Simulation summary

Q: What does transition-state theory on rev-vdW-DF2//r2SCAN+rVV10 give for the etch step (*Si)GeCl3 → *SiCl + GeCl2(g) (GeCl2 leaving; once the site has reacted with 2 HCl) on Si0.5Ge0.5(100)-(2×1), with one Cl on each dimer atom (at the Ge that starts bonded to Cl at 2.15, Cl at 2.16, Cl at 2.16 and Si at 2.45 Å, whose 2.16 Å bond breaks, whose 2.45 Å bond breaks, 1.22 nm² cell) (remark: r2SCAN+rVV10 missed its lab check on barriers; includes the strain of a crowded layer; one random arrangement of the alloy)?
A: The log10(k/s⁻¹) for barrier crossing at 25 °C is 2.4, the log10(k/s⁻¹) for barrier crossing at 250 °C is 6.9 and the log10(k/s⁻¹) for barrier crossing at 600 °C is 9.4.

Task: estimate the transition-state theory on ωB97M-V//r2SCAN+rVV10 with a CCSD(T) cluster correction result for the reaction O-H* + SiMe3Cl → O-SiMe3* + HCl (first ligand exchange) on amorphous SiO2 with 4.1 OH per nm² (1.45 nm² cell) (remark: r2SCAN+rVV10 missed its lab check on barriers; one patch of a glass that a learned potential made; the reference surface relaxed to a lower form).
Answer: log10 of the rate constant in s⁻¹ from the adsorbed state at 300 °C -0.8 and log10 of the rate constant in s⁻¹ from the adsorbed state at 400 °C 1.0

Task: estimate the transition-state theory on HSE06-D3(BJ)//r2SCAN+rVV10 result for the reaction Si-H* + AlMe2(OiPr) → Si-AlMe(OiPr)* + CH4 (ligand exchange on a hydrogen-ended surface) on Si(100)-(2×1)-H with singly H-terminated dimer atoms (in-plane supercell area 1.18 nm²) (remark: not checked against measurements).
Answer: log10 of the rate constant in s⁻¹ from the adsorbed state at 100 °C -2.2, log10 of the rate constant in s⁻¹ from the adsorbed state at 200 °C 0.9, log10 of the rate constant in s⁻¹ from the adsorbed state at 300 °C 3.0 and log10 of the rate constant in s⁻¹ from the adsorbed state at 400 °C 4.5

Q: What does transition-state theory on RPBE//r2SCAN+rVV10 give for the reaction Cl* + H* → HCl(g) (recombinative desorption) at neighbouring atoms of two dimers in one row (Ge-Cl and Ge-H) on otherwise clean Ge(001)-2×1 with one B atom at the other end of the first atom's dimer (in-plane supercell area 2.56 nm²) (remark: r2SCAN+rVV10 missed its lab check on barriers; the products lie above the transition state)?
A: The log10 of the rate constant in s⁻¹ at 300 °C is 1.1, the log10 of the rate constant in s⁻¹ at 400 °C is 2.9 and the log10 of the rate constant in s⁻¹ at 500 °C is 4.2.